When the reaction acac* → CH3C(CH)O* + CH3CO* on Ru(10-15) (acac: acetylacetonate) is calculated with rev-vdW-DF2, the carbon–carbon distance in the transition structure (bond being broken) is 1.89 Å, the absolute value of the transition-state imaginary frequency, frozen slab is 376 cm^-1, the transition-state net Bader charge of the adsorbate is -0.84 e and the ZPE correction to the forward barrier is -0.06 eV. When scission of surface-bound CH3C(CH)N into surface-bound CH3CN and CH on Mo(110) is calculated with rev-vdW-DF2, the carbon–carbon distance in the transition structure (bond being broken) is 1.95 Å, the absolute value of the transition-state imaginary frequency, frozen slab is 365 cm^-1, the transition-state net Bader charge of the adsorbate is -1.84 e and the ZPE correction to the forward barrier is -0.10 eV. We ran rev-vdW-DF2 on CH3C(C)CH(ads) → CH3CC(ads) + CH(ads) on Mo3Si(110) with Si termination and found that its carbon–carbon distance in the transition structure (bond being broken) is 2.06 Å, its absolute value of the transition-state imaginary frequency, frozen slab is 302 cm^-1, its transition-state net Bader charge of the adsorbate is -2.26 e and its ZPE correction to the forward barrier is -0.12 eV. We ran rev-vdW-DF2 on the reaction cyclo[C(C)CCHCHCH]* → CCHCHCHCC* on Rh(211) and found that its carbon–carbon distance in the transition structure (bond being broken) is 2.00 Å, its absolute value of the transition-state imaginary frequency, frozen slab is 438 cm^-1, its transition-state net Bader charge of the adsorbate is -0.76 e and its ZPE correction to the forward barrier is -0.07 eV. When scission of surface-bound CH2C(O)CHCCHC into surface-bound CCHCCHCO and CH2 on Ir(111) is calculated with rev-vdW-DF2, the carbon–carbon distance in the transition structure (bond being broken) is 1.81 Å, the absolute value of the transition-state imaginary frequency, frozen slab is 406 cm^-1, the transition-state net Bader charge of the adsorbate is -0.82 e and the ZPE correction to the forward barrier is -0.09 eV. When dissociation of adsorbed C2H4 into 2 adsorbed CH2 on the Si-terminated Mo5Si3(110) surface is calculated with rev-vdW-DF2, the carbon–carbon distance in the transition structure (bond being broken) is 2.12 Å, the absolute value of the transition-state imaginary frequency, frozen slab is 393 cm^-1, the transition-state net Bader charge of the adsorbate is -1.11 e and the ZPE correction to the forward barrier is -0.09 eV. We ran rev-vdW-DF2 on the reaction CCCCC* → CCC* + C2* on Al-terminated RuAl(100) and found that its carbon–carbon distance in the transition structure (bond being broken) is 2.32 Å, its absolute value of the transition-state imaginary frequency, frozen slab is 216 cm^-1, its transition-state net Bader charge of the adsorbate is -4.35 e and its ZPE correction to the forward barrier is -0.07 eV. When the reaction CH3C(CH2)(CH3)N* → CH3C(CH3)N* + CH2* on Al-terminated Al3Ta(110) is calculated with rev-vdW-DF2, the carbon–carbon distance in the transition structure (bond being broken) is 2.29 Å, the absolute value of the transition-state imaginary frequency, frozen slab is 193 cm^-1, the transition-state net Bader charge of the adsorbate is -2.49 e and the ZPE correction to the forward barrier is -0.07 eV.